Calculated properties

Ga3PtRu2 (Cmmm, orthorhombic) / r2SCAN meta-GGA / Ru 4d orbital occupancy per atom: 7.5 / EF-referenced center of mass of the occupied Ru 4d partial DOS: -2.23 eV / Pt 5d orbital occupancy per atom: 9.0 / EF-referenced center of mass of the occupied Pt 5d partial DOS: -3.85 eV / Ga 4s orbital occupancy per atom: 1.0 / EF-referenced center of mass of the occupied Ga 4s partial DOS: -7.83 eV
Sc2Nb3Si4 (Pnma) / r2SCAN meta-GGA / Sc 3d orbital occupancy per atom: 1.9 / EF-referenced center of mass of the occupied Sc 3d partial DOS: -1.85 eV / Nb 4d orbital occupancy per atom: 4.5 / EF-referenced center of mass of the occupied Nb 4d partial DOS: -2.24 eV / Si 3p orbital occupancy per atom: 2.9 / EF-referenced center of mass of the occupied Si 3p partial DOS: -3.12 eV
Lu15ScO24 (C2) / r2SCAN meta-GGA / Lu 5d orbital occupancy per atom: 1.2 / Lu 5d-band center vs. VBM (occupied states): -2.64 eV / Lu 4f orbital occupancy per atom: 14 / Lu 4f-band center vs. VBM (occupied states): -1.63 eV / Sc 3d orbital occupancy per atom: 1.2 / Sc 3d-band center vs. VBM (occupied states): -2.45 eV
La2PtRhZn4 (Amm2, orthorhombic) / r2SCAN meta-GGA / La 5d orbital occupancy per atom: 2.6 / EF-referenced center of mass of the occupied La 5d partial DOS: -2.59 eV / La 4f orbital occupancy per atom: 0.2 / EF-referenced center of mass of the occupied La 4f partial DOS: -1.81 eV / Rh 4d orbital occupancy per atom: 8.6 / EF-referenced center of mass of the occupied Rh 4d partial DOS: -2.38 eV